First-principles data

According to r2SCAN+rVV10, P in Pm has a me* at 20° from [101] of 0.28 m0, a me* at 13° from [10−1] of 1.7 m0 and a conduction-band effective mass along b of 5.8 m0. Measurements on P (black phosphorus, Cmce) find an electron mass of 0.33 m_e (single crystal, cyclotron mass, field perpendicular to ac plane, 10.4 meV, cyclotron resonance).
According to r2SCAN, orthorhombic AgO₃Ta in #63 has a conduction-band effective mass along b of 0.32 m0, a conduction-band effective mass along c of 0.34 m0 and an electron effective mass me* along the a direction of 3.3 m0.
At the r2SCAN level, H₅LaPu in #9 shows a conduction-band effective mass 2° off the bc-plane normal of 2.4 m0, a conduction-band effective mass at 2° from the c axis of 3.0 m0 and a conduction-band effective mass along b of 5.2 m0.
At the r2SCAN level, F₈Na₂NpPb in #47 shows an electron effective mass me* along the a direction of 17 m0 and a conduction-band effective mass along b of 19 m0.
According to r2SCAN+rVV10, F₇In₃Se in #156 has an effective mass of electrons in the (001) plane of 0.53 m0 and a conduction-band effective mass along c of 0.63 m0.
At the r2SCAN+rVV10 level, Br₆PtSr in #15 shows a conduction-band effective mass along b of 0.92 m0, a conduction-band effective mass along c of 1.1 m0 and an effective mass of electrons normal to the (100) plane of 16 m0.
At the r2SCAN+rVV10 level, CdK₂Te₂ in #72 shows a conduction-band effective mass along b of 0.51 m0, an electron effective mass me* along the a direction of 0.70 m0 and a conduction-band effective mass along c of 1.0 m0.
At the r2SCAN level, Ag₂O₇Se₂ in #12 shows a conduction-band effective mass 13° off the bc-plane normal of 0.37 m0, a conduction-band effective mass at 13° from the c axis of 0.46 m0 and a conduction-band effective mass along b of 0.47 m0.
At the r2SCAN+U+rVV10 level, Cl₆CsMnSc in #149 shows an effective mass of electrons in the (001) plane of 14 m0.
At the r2SCAN+U level, Ca2Cr2O7 in P-1 shows an electron effective mass at 5° from the a axis of 3.2 m0, an electron effective mass at 18° from the b axis of 11 m0 and a me* at 18° from the ab-plane normal of 28 m0.
According to r2SCAN+U, CaO₉Ra₃U₂ in #164 has an effective mass of electrons in the (001) plane of 3.9 m0 and a conduction-band effective mass along c of 26 m0.
At the r2SCAN+U level, spiroffite-type Co₂O₈Te₃ shows an electron effective mass at 5° from the a axis of 1.7 m0, a conduction-band effective mass along b of 2.4 m0 and a me* at 5° from the ab-plane normal of 7.4 m0.
At the r2SCAN level, PbPuF6 in R-3m shows an effective mass of electrons in the (001) plane of 16 m0 and a conduction-band effective mass along c of 22 m0.
At the r2SCAN+rVV10 level, Rb6Au2H3Br in C2/m shows a conduction-band effective mass at 2° from the c axis of 0.39 m0, a conduction-band effective mass along b of 0.69 m0 and a conduction-band effective mass 2° off the bc-plane normal of 1.9 m0.
According to r2SCAN, B₅O₁₂Tm₃ in #53 has a conduction-band effective mass along b of 1.3 m0, an electron effective mass me* along the a direction of 1.3 m0 and a conduction-band effective mass along c of 1.6 m0.
At the r2SCAN level, ILi₁₀N₃ in #187 shows an effective mass of electrons in the (001) plane of 0.46 m0 and a conduction-band effective mass along c of 0.37 m0.